ZnGaON [#26]
functional: r2SCAN
shear modulus G: 66 GPa
modulus of elasticity: 175 GPa

GeAs2 [#55]
functional: r2SCAN+D4
shear modulus G: 17 GPa
modulus of elasticity: 43 GPa

CsGaS3 [P21/c]
functional: r2SCAN
shear modulus G: 6 GPa
modulus of elasticity: 15 GPa

Lu3P2S [P-3m1]
functional: r2SCAN
shear modulus G: 71 GPa
modulus of elasticity: 172 GPa

YIr2P [I41/amd]
functional: r2SCAN
shear modulus G: 79 GPa
modulus of elasticity: 208 GPa

Sr3ZnNb2O9 [#164]
functional: r2SCAN
shear modulus G: 67 GPa
modulus of elasticity: 175 GPa

Sr2PdGe [#38]
functional: r2SCAN
shear modulus G: 15 GPa
modulus of elasticity: 40 GPa

La3Co4Si4 [I-43m]
functional: r2SCAN
shear modulus G: 65 GPa
modulus of elasticity: 161 GPa

MnFe2Co3 [P-3m1]
functional: r2SCAN
shear modulus G: 127 GPa
modulus of elasticity: 315 GPa

Mg16Co15SnGe16 [#121]
functional: PBEsol
shear modulus G: 46 GPa
modulus of elasticity: 119 GPa

BeCdSn2P4 [#82]
functional: r2SCAN
shear modulus G: 41 GPa
modulus of elasticity: 104 GPa

Mg2Mn(PO4)2 [#14]
functional: r2SCAN+U
shear modulus G: 39 GPa
modulus of elasticity: 99 GPa

Pt2Te [#62]
functional: r2SCAN
shear modulus G: 22 GPa
modulus of elasticity: 63 GPa

Sc4Ni3Ga [R-3m]
functional: r2SCAN
shear modulus G: 49 GPa
modulus of elasticity: 129 GPa

Ta4CoC2 [#63]
functional: r2SCAN
shear modulus G: 137 GPa
modulus of elasticity: 352 GPa

RbScS2 [#166]
functional: r2SCAN
shear modulus G: 33 GPa
modulus of elasticity: 81 GPa